With optB88-vdW//r2SCAN+rVV10, we obtain for HfCl4 adsorbed on a full inhibitor layer of pinacolborane (bound by HBpin → BC6H12O2* + ½ H2; 2.7 per nm²) on clean W(110) (1.48 nm² cell) (remark: not checked against measurements; it binds more strongly between the inhibitors) a molecular adsorption energy (negative if bound) of -0.58 eV.

With ωB97M-V//r2SCAN+rVV10, we obtain for the reaction O-H* + HfCl4 → O-HfCl3* + HCl at a full inhibitor layer of phenylphosphonic acid (bound by PhPO3H2 + OH* → PC6H5O3* + H* + H2O; 3.3 per nm²), less one molecule per cell, on amorphous HfO2 film surface with an areal OH density of 6.7/nm² (1.19 nm² cell) (remark: not checked against measurements; from a constrained structure, not a true saddle; one patch of a glass that a learned potential made; the true top may be higher) a TS energy relative to separated reactants of -0.42 eV, an Ea from the adsorbed state of 1.38 eV and an increase in TS energy caused by the inhibitor, relative to the uninhibited surface, each at its best site of 1.18 eV.

Calculations on H2 adsorbed on a full inhibitor layer of bis(dimethylamino)dimethylsilane (bound by SiMe2(NMe2)2 + H* → SiC4H12N* + C2H7N; 2.8 per nm²) on OH-terminated wz-CoO(0001), 5.7 bridge-bonded OH per nm², a model for cobalt's native oxide (1.40 nm² cell) with transition-state theory on rev-vdW-DF2//r2SCAN+rVV10 (remark: r2SCAN+rVV10 missed its lab check on layers' densities and losses; this method nearly closes the oxide's gap) yield a log10 of the molecular desorption rate constant in s⁻¹ at 150 °C of 11.9, a log10 of the molecular desorption rate constant in s⁻¹ at 250 °C of 11.9, a log10 of the molecular desorption rate constant in s⁻¹ at 350 °C of 11.8 and a log10 of the molecular desorption rate constant in s⁻¹ at 450 °C of 11.8.

With transition-state theory on optB88-vdW//r2SCAN+rVV10, we obtain for RuO4 adsorbed on a full inhibitor layer of benzenethiol (bound by PhSH → C6H5S* + ½ H2; 1.9 per nm²), less one molecule per cell, on clean Ru(0001) (1.57 nm² cell) (remark: not checked against measurements; with estimated vibrations) a kB T² d ln k_des/dT for molecular desorption at 250 °C of 4.14 eV, a log10 of the molecular desorption rate constant in s⁻¹ at 150 °C of -31.6, a log10 of the molecular desorption rate constant in s⁻¹ at 250 °C of -22.1 and a log10 of the molecular desorption rate constant in s⁻¹ at 350 °C of -15.7.

Calculations on the reaction [C4H9S]* + AlH3(NMe3) → H* + [C4H9S]AlH2(NMe3) (AlH3(NMe3) = trihydrido(trimethylamine)aluminium) at a full inhibitor layer of butanethiol (bound by BuSH → C4H9S* + ½ H2; 5.6 per nm²), less one molecule per cell, on pristine TiN(100) (1.78 nm² cell, gas at 10 Pa) with transition-state theory on optB88-vdW//r2SCAN+rVV10 (remark: not checked against measurements; from a constrained structure, not a true saddle; the products lie above the transition state; the reference layer relaxed to a lower form; the top may be a constrained point on the way into the layer; with estimated vibrations) yield a log10 of the fraction of impinging molecules that react at 250 °C of -9.0.

Calculations on TiI4 adsorbed on a full inhibitor layer of (dimethylamino)trimethylsilane (bound by SiMe3(NMe2) + H* → SiC3H9* + C2H7N; 0.7 per nm²) on methylated amorphous SiO2 (a model of SiOCH), with 2.8 Si-CH3 and 1.4 OH per nm² (1.45 nm² cell, gas at 10 Pa) with transition-state theory on ωB97M-V//r2SCAN+rVV10 (remark: not checked against measurements; one patch of a glass that a learned potential made; the slab may have a lower form; with estimated vibrations) yield a log10 of the equilibrium fractional coverage by the intact molecule at 400 °C, ignoring reactions of -9.1.

With transition-state theory on rev-vdW-DF2//r2SCAN+rVV10, we obtain for the reaction HfCl4 → HfCl3* + Cl* at a full inhibitor layer of (dimethylamino)trimethylsilane (bound by SiMe3(NMe2) → SiMe3(NMe2)*; 0.9 per nm²) on amorphous Al2O3 with 7.2 F per nm² (1.11 nm² cell, gas at 10 Pa) (remark: not checked against measurements; from a constrained structure, not a true saddle; one patch of a glass that a learned potential made; the slab has a lower form; with estimated vibrations) a log10 of the surface reaction rate constant relative to the adsorbed state, k in s⁻¹, T = 250 °C of 6.5.

With r2SCAN+rVV10, we obtain for the reaction MoO2Br* + H2 → MoHOBr(OH)* on amorphous TiO2 at 4.1 OH per nm² with surface O-MoO2Br* formed via O-H* + MoO2Br2 → O-MoO2Br* + HBr (1.46 nm² cell) (remark: one patch of a glass that a learned potential made; the precursor's own reaction is doubtful) a transition-state Bader charge of the reacting Mo atom of 2.53 e and a transition-state Bader charge of the reacting O atom of -1.04 e.

With optB88-vdW//r2SCAN+rVV10, we obtain for the reaction O-H* + Hf(NEtMe)4 → O-Hf(NEtMe)3* + HNEtMe (Hf(NEtMe)4 = tetrakis(ethylmethylamido)hafnium) on OH-terminated disordered RuO2 layer on Ru(0001) at 3.8 OH/nm², modelling native ruthenium oxide (1.57 nm² cell) (remark: r2SCAN+rVV10 missed its lab check on barriers; a lower path may exist; a lower, reacted state exists; a structure isn't fully relaxed; includes a change of the surface's moments; includes a rearrangement of the surface; its electronic state is in doubt; one patch of a glass that a learned potential made) an Ea from the adsorbed state of -0.11 eV.

With transition-state theory on rev-vdW-DF2//r2SCAN+rVV10, we obtain for MoO2Cl2 adsorbed on a full inhibitor layer of (dimethylamino)dimethyl(3,3,3-trifluoropropyl)silane (bound by SiMe2(C2H4CF3)(NMe2) → SiC7H15NF3* + ½ H2; 2.0 per nm²) on clean Mo(110) (1.54 nm² cell, gas at 10 Pa) (remark: not checked against measurements; the adsorbed precursor is ionized, so this holds only at about one per cell; with estimated vibrations) a log10 of the equilibrium fractional coverage by the intact molecule at 400 °C, ignoring reactions of -8.0.

Calculations on the reaction Si-H* + Mo(NtBu)2(NMe2)2 → Si-Mo(NtBu)2(NMe2)* + HNMe2 (Mo(NtBu)2(NMe2)2 = bis(tert-butylimido)bis(dimethylamido)molybdenum) on Si(100)-(2×1) with H-Si-Si-H surface dimers (one H per dimer atom) (2.36 nm² cell, gas at 10 Pa) with transition-state theory on r2SCAN+rVV10 (remark: this method missed its lab check on sticking probabilities; a higher saddle may lie on the way) yield an Arrhenius activation energy referenced to the adsorbed state at 250 °C of 0.54 eV, a log10(A / s⁻¹) for the reaction from the adsorbed state at 250 °C of 13.3, a log10 of the surface reaction rate constant relative to the adsorbed state, k in s⁻¹, T = 250 °C of 8.1 and a log10 of the fraction of impinging molecules that react at 250 °C of -5.9.

With transition-state theory on optB88-vdW//r2SCAN+rVV10, we obtain for (cyclopentadienyl)trimethoxohafnium adsorbed on a full inhibitor layer of butanethiol (bound by BuSH → C4H9S* + ½ H2; 6.1 per nm²), less one molecule per cell, on clean Cu(111) (1.48 nm² cell, gas at 10 Pa) (remark: not checked against measurements; with estimated vibrations) a log10 of the equilibrium fractional coverage by the intact molecule at 250 °C, ignoring reactions of -5.2.